Simulation summary

Q: What does LDA give for Cd1 O4 Se1 (Pmn2₁)?
A: The formation energy is -0.92 eV/atom.
In the lab, Cd1 O4 Se1 (phase not stated) shows a formation enthalpy of -151.3 kcal/mol (298 K).

Q: What does PET-OMat-S (machine-learned potential) give for the (001) facet of Fe1 Mn1 O2 (I4₁/amd) (4.5 Å thick film)?
A: The surface energy is 0.68 J/m2.

Q: What does PBE+D3(BJ) give for Bi1 S3 Sb1 (Cm)?
A: The volume is 24.6 Å³/atom.

Task: estimate the LDA result for Ge4S2TeSe (Pc) (remark: doubtful: it includes the strain energy of another functional's geometry).
Answer: energy of mixing from Ge2SSe and Ge2STe in the Pmn21 structure 10.03 meV/atom